Computed values

Gd3GaO6 (Cmc21) / HSE06 / calculated smallest direct gap 5.44 eV
RbNaTcF6 (P-31c) / HSE06 / calculated smallest direct gap 5.91 eV
Ba3ZnIr2O9 (P63/mmc) / HSE06 / calculated smallest direct gap 1.01 eV
Li2Ni2PdO6 (C2/m) / HSE06 / calculated smallest direct gap 2.33 eV
Cs2PbCe2Se6 (C2/m) / HSE06 / calculated smallest direct gap 1.68 eV / calculated band-gap energy (incl. SOC) 1.48 eV / calculated SOC-corrected minimum direct gap 1.51 eV
Rb2LaPuSe4 (P2/m) / HSE06 / calculated smallest direct gap 2.17 eV
CdGaBr5 (C2/c) / HSE06 / calculated smallest direct gap 2.96 eV / calculated band-gap energy (incl. SOC) 2.93 eV
RbPaGeO5 (C2/c) / r²SCAN / calculated smallest direct gap 3.60 eV / calculated band-gap energy (incl. SOC) 3.28 eV